Computed values

According to DFT-PBEsol, LiBC<sub>4</sub>P<sub>4</sub> [P-43m, No. 215] has a lowest optical phonon at the zone centre (negative if imaginary) of -35.32 cm⁻¹, a mean electronic relative permittivity of 3.167, a long-wavelength refractive index (mean over directions) of 1.780 and a birefringence (extraordinary less ordinary index) of 0.000. At the DFT-r2SCAN level, In<sub>4</sub>ZnAs<sub>4</sub>S [R3m, No. 160] shows a lowest optical phonon at the zone centre (negative if imaginary) of 32.23 cm⁻¹. According to DFT-PBEsol, cesium trifluoride [R-3m, No. 166] has a lowest optical phonon at the zone centre (negative if imaginary) of 93.64 cm⁻¹, a mean electronic relative permittivity of 2.876, a long-wavelength refractive index (mean over directions) of 1.696 and a birefringence (extraordinary less ordinary index) of 0.670. At the DFT-PBEsol level, BiAgOSe [P4/nmm, No. 129] (-1.5% biaxial strain in the (110) plane) shows a lowest optical phonon at the zone centre (negative if imaginary) of 41.04 cm⁻¹.